- orthorhombic (oIII, Pca2_1) HfO2 with 3.12% of its oxygen sites left vacant without charge compensation, (111) thin film, ε_biaxial = +2%, Hf32O62 supercell, coherent switching via Pbcm with oxygen passing through the cation layers: PBEsol (remark: the same calculation in r2SCAN+rVV10 missed its lab check; real films switch at far lower fields) intrinsic coercive field from max. dE/dP along the path, forward switching 17.3 MV/cm, homogeneous-switching coercive field from the path's steepest slope, backward 17.3 MV/cm
- gas-phase complex formed between SnCl4 and HN(CH3)2 before protolysis releases HCl and leaves Sn(N(CH3)2)Cl3, singlet spin state: ωB97X-D3(BJ) tin–chlorine distance for the bond that the reaction cleaves 2.32 angstrom, bond order (Mayer) of the Sn–Cl bond broken on going from reactants to products 0.94, hydrogen–nitrogen distance for the bond that the reaction cleaves 1.02 angstrom, bond order (Mayer) of the H–N bond broken on going from reactants to products 0.94, distance between the Sn and N atoms that become bonded in the reaction 2.33 angstrom, Sn-N Mayer bond order (bond formed by the reaction) 0.47
- Cl-precovered Ir(111) (7.8 Cl per nm²) with adsorbed SiH4, slab cell with a surface area of 1.03 nm²: optB88-vdW//rev-vdW-DF2 (remark: the same calculation in rev-vdW-DF2 missed its lab check on clean surfaces; a pose with a barely broken bond is lower; an adsorbed state may be short-lived; only a state on top of the layer, and a chemisorbed one may have been missed; it may split as it lands; the search may have missed a lower arrangement of the layer) adsorption energy E_ads (negative = bound) -0.24 eV
- 4H-silicon carbide, Be–Cl defect pair (Be_Si–Cl_C), 4H polytype, charge +1, on the C site with 4 Si at 1.89 Å and the Si site with 4 C at 1.89 to 1.90 Å, atom: Cl with 1 Be at 2.25 Å and 3 Si at 2.25 to 2.30 Å, part of the defect: r²SCAN ΔSCF (remark: such values missed their lab check, which had only other elements) Cl 2p core-level shift with respect to Cl_C in the +3 charge state -1.04 eV, initial-state component of the Cl 2p XPS chemical shift, referenced to chlorine substituting for carbon in the +3 charge state -1.11 eV, Cl 2p XPS shift due to final-state effects (referenced to chlorine substituting for carbon in the +3 charge state) 0.07 eV